Computed values

| Compound | System | Theory | Remark | Result |
|---|---|---|---|---|
| missing O atom near the interface of amorphous HfO2 with amorphous InGaZn4O7 | layer: amorphous InGaZn4O7, distance from interface 1: 2.7 Å, bonded atoms: 1 Ga + 3 Zn | r2SCAN | one site in one model; one charge is only metastable; the glass itself may hold the carrier; includes a wider rearrangement of the stack; not converged with the cell's size; a lower structure may be missing; the same calculation in HSE06 missed its lab check | ε(+2/0) − E_VBM, a-InGaZn4O7 1.92 eV |
| missing O atom with 2 H atoms added, near the boundary of amorphous Al2O3 on amorphous InGaZn4O7 | a-InGaZn4O7 side of interface 1, d = 1.0 Å | r2SCAN | one site in one model; one charge is only metastable; the same calculation in HSE06 missed its lab check | ε(+2/+1) − E_VBM, a-InGaZn4O7 3.96 eV |